Calculated properties

According to rev-vdW-DF2 with spin-orbit coupling, AbA/CaC/AbA-stacked 3-layer H-MoTe2 (stacking read from the bottom up, capitals denote anions, doped in a symmetric double-gate geometry, carrier temperature 300 K, ions clamped, steps taken as upper minus lower vacuum after extrapolating each to halfway between the outermost atomic planes) (remark: the same calculation in r2SCAN+rVV10 missed its lab check) has an electrostatic potential jump at a sheet hole density of 3×10¹³ cm⁻² of 0.0 mV, an electrostatic potential jump at a sheet hole density of 1×10¹³ cm⁻² of 0.0 mV, an electrostatic potential jump at a sheet hole density of 0.3×10¹³ cm⁻² of 0.0 mV, a potential step ΔV at zero doping of 0.0 mV, an electrostatic potential jump at a sheet electron density of 0.3×10¹³ cm⁻² of 0.0 mV and an electrostatic potential jump at a sheet electron density of 1×10¹³ cm⁻² of 0.0 mV. According to rev-vdW-DF2 with spin-orbit coupling, a van der Waals stack of 3 WSe2 monolayers in AbA/BcB/AbA registry (stacking read from the bottom up, capitals denote anions, doped in a symmetric double-gate geometry, carrier temperature 300 K, ions clamped, steps taken as upper minus lower vacuum after extrapolating each to halfway between the outermost atomic planes) (remark: the same calculation in r2SCAN+rVV10 missed its lab check) has an electrostatic potential jump at a sheet hole density of 3×10¹³ cm⁻² of 0.0 mV, an electrostatic potential jump at a sheet hole density of 1×10¹³ cm⁻² of 0.0 mV, an electrostatic potential jump at a sheet hole density of 0.3×10¹³ cm⁻² of 0.0 mV, a potential step ΔV at zero doping of 0.0 mV, an electrostatic potential jump at a sheet electron density of 0.3×10¹³ cm⁻² of 0.0 mV and an electrostatic potential jump at a sheet electron density of 1×10¹³ cm⁻² of 0.0 mV. According to rev-vdW-DF2 with spin-orbit coupling, a van der Waals stack of 3 MoS2 monolayers in AbA/BcB/AbA registry (stacking read from the bottom up, capitals denote anions, doped in a symmetric double-gate geometry, carrier temperature 300 K, ions clamped, steps taken as upper minus lower vacuum after extrapolating each to halfway between the outermost atomic planes) (remark: the same calculation in r2SCAN+rVV10 missed its lab check) has an electrostatic potential jump at a sheet hole density of 3×10¹³ cm⁻² of 0.0 mV, an electrostatic potential jump at a sheet hole density of 1×10¹³ cm⁻² of 0.0 mV, an electrostatic potential jump at a sheet hole density of 0.3×10¹³ cm⁻² of 0.0 mV, a potential step ΔV at zero doping of 0.0 mV, an electrostatic potential jump at a sheet electron density of 0.3×10¹³ cm⁻² of 0.0 mV and an electrostatic potential jump at a sheet electron density of 1×10¹³ cm⁻² of 0.0 mV. At the LDA level, a 3-layer stack of BN in Ab Bc Ab stacking (stacking read from the bottom up, capitals denote anions, doped in a symmetric double-gate geometry, carrier temperature 300 K, ions clamped, steps taken as upper minus lower vacuum after extrapolating each to halfway between the outermost atomic planes) (remark: the same calculation in r2SCAN+rVV10 missed its lab check) shows an electrostatic potential jump at a sheet hole density of 3×10¹³ cm⁻² of 0.0 mV, an electrostatic potential jump at a sheet hole density of 1×10¹³ cm⁻² of 0.0 mV, an electrostatic potential jump at a sheet hole density of 0.3×10¹³ cm⁻² of 0.0 mV and a potential step ΔV at zero doping of 0.0 mV. According to r2SCAN+rVV10, the AbA-BcB stacking configuration of an R-type WS2-on-MoS2 bilayer (sites lettered from the bottom, anions in capitals, strained to a common lattice, doped by two symmetric gates, carriers at 300 K, atoms held fixed, steps are vacuum above minus below, each extrapolated to the plane midway between the outermost atoms) (remark: this method missed its lab check) has an electrostatic potential jump at a sheet hole density of 3×10¹³ cm⁻² of 50.3 mV, an electrostatic potential jump at a sheet hole density of 1×10¹³ cm⁻² of 5.9 mV, an electrostatic potential jump at a sheet hole density of 0.3×10¹³ cm⁻² of -13.4 mV, a potential step ΔV at zero doping of -22.4 mV, an electrostatic potential jump at a sheet electron density of 0.3×10¹³ cm⁻² of 8.0 mV and an electrostatic potential jump at a sheet electron density of 1×10¹³ cm⁻² of 78.8 mV.